Simulation summary

LiInHfZrS₆ (C2/c) by r2SCAN+rVV10 -> bulk modulus 53 GPa
Ti₈Pt₈GaGe₄Si₃ (I4̄m2) by r²SCAN -> bulk modulus 170 GPa
LiZnGaSi₃S₃ (C2/m) by r2SCAN+rVV10 -> bulk modulus 67 GPa
LiRh₃O₆ (C2/m) by r²SCAN -> bulk modulus 75 GPa
filled skutterudite TbFe₄P₁₂ by r²SCAN -> bulk modulus 167 GPa
MnW₇Se₁₅Br (Cm) by r2SCAN+rVV10 -> bulk modulus 48 GPa
Ti₃Re₂₃Si₃ (R3m) by r²SCAN -> bulk modulus 328 GPa
CuCd₂InSe₄ (Cm) by r2SCAN+rVV10 -> bulk modulus 56 GPa
Ac₂MgHfTe₆ (P2₁/c) by r2SCAN+rVV10 -> bulk modulus 48 GPa
MgGa₂SnN₄ (I4̄) by r²SCAN -> bulk modulus 164 GPa
Na₁₁CuSi₁₂O₁₂N₁₂ (P1) by r2SCAN+rVV10 -> bulk modulus 111 GPa
GaSbTe (Pnma) by r²SCAN -> bulk modulus 18 GPa